Calculated properties

In2TeSe (R3m) | PBE+D3(BJ) | shear modulus (VRH average) 13.51 GPa | Hill-averaged Young's modulus 34.42 GPa | elastic stiffness coefficient c<sub>11</sub> 56.29 GPa | elastic stiffness coefficient c<sub>12</sub> 17.85 GPa | elastic stiffness coefficient c<sub>13</sub> 13.98 GPa | elastic stiffness coefficient c<sub>33</sub> 33.13 GPa